Computed values

wurtzite AlN [P63mc], Y–vacancy defect pair (Y_Al–V_Al), charge -2, spin 1/2, about Cs symmetry, nucleus: Al with 5 N at 1.86 to 2.23 Å, 1.86 Å from the atom with the most spin by DD-PBE0 on HSE06 geometries (remark: the isotropic part lacks core polarization) -> a_iso(²⁷Al) -32.2 MHz, ²⁷Al anisotropic hyperfine constant b (A∥ = a + 2b) 0.80 MHz
bare Ru(0001), band of the W-C stretch of C bonded to O, two Ru and W (mixed with the W-C stretch of C bonded to O and W; one mode per cell) at the reacting site after the step W(CO)5* → W(CO)4* + CO* (earlier: W(CO)6 dissociates at its bond to CO), 1.0 nm² cell by PBEsol (remark: not checked against measurements; the product may have lower forms) -> IR intensity per cell with the field normal to the surface 2.5 km/mol